Simulation summary

Mo3Al in the amorphous state, melt-quenched by GGA-PBEsol (remark: a learned potential made the glass) → typical Al–Al nearest-neighbor distance 2.67 Å, typical d(Al–nearest Mo) 2.60 Å, typical Mo–Mo nearest-neighbor distance 2.54 Å
ruthenium monoaluminide (RuAl) (Pm-3m), random distribution of aluminum vacancies, 6.1 per 100 lattice sites, or 12% of the Al sites by GGA-PBEsol → typical Al–Al nearest-neighbor distance 2.87 Å, typical shortest Al–Ru distance for each Al atom 2.53 Å, typical Ru–Ru nearest-neighbor distance 2.82 Å
rhodium aluminide (RhAl) (Pm-3m), anti-site disordering, long-range order parameter 0.51, where 1 is ordered and 0 random by GGA-PBEsol (remark: the lattice partly rebuilt itself on relaxing; a cell changed shape, which a film might not allow; not fully relaxed) → typical Al–Al nearest-neighbor distance 2.68 Å, typical shortest Al–Rh distance for each Al atom 2.47 Å, typical Rh–Rh nearest-neighbor distance 2.71 Å
CuAl (C2/m), randomly placed Al vacancies, 12.0 per 100 lattice sites, or 24% of the Al sites by GGA-PBEsol (remark: the lattice partly rebuilt itself on relaxing; a cell changed shape, which a film might not allow; not fully relaxed) → typical Al–Al nearest-neighbor distance 2.72 Å, typical shortest Al–Cu distance for each Al atom 2.44 Å, typical Cu–Cu nearest-neighbor distance 2.46 Å